Calculated properties

gaseous ZrCp(NH2)3, name: triamido(cyclopentadienyl)zirconium | G0W0@ωB97X-D3(BJ)//ωB97X-D3(BJ) (remark: not checked against measurements) | binding energy of occupied level 1 (counted from the highest, with levels of like energy grouped): 8.7 eV | binding energy of occupied level 2 (counted from the highest, with levels of like energy grouped): 9.1 eV | binding energy of occupied level 3 (counted from the highest, with levels of like energy grouped): 9.6 eV | binding energy of occupied level 4 (counted from the highest, with levels of like energy grouped): 11.9 eV | binding energy of occupied level 5 (counted from the highest, with levels of like energy grouped): 12.3 eV | binding energy of occupied level 6 (counted from the highest, with levels of like energy grouped): 13.2 eV
gaseous ScO(OH), name: hydroxooxoscandium | G0W0@ωB97X-D3(BJ)//ωB97X-D3(BJ) (remark: not checked against measurements) | binding energy of occupied level 1 (counted from the highest, with levels of like energy grouped): 9.6 eV | binding energy of occupied level 2 (counted from the highest, with levels of like energy grouped): 9.9 eV | binding energy of occupied level 3 (counted from the highest, with levels of like energy grouped): 11.1 eV | binding energy of occupied level 4 (counted from the highest, with levels of like energy grouped): 15.5 eV | binding energy of occupied level 5 (counted from the highest, with levels of like energy grouped): 24.9 eV | binding energy of occupied level 6 (counted from the highest, with levels of like energy grouped): 29.1 eV